Task: estimate the r2SCAN meta-GGA result for monoclinic silver(II) oxide.
Answer: formation energy per atom -0.16 eV atom⁻¹
In experiments on it, the formation enthalpy is -5.8 kcal/mol for Ag2O2 (298 K).

Q: What does r2SCAN meta-GGA give for SrRu₂B₂ (I4/mmm, tetragonal)?
A: The formation energy per atom is -0.41 eV atom⁻¹.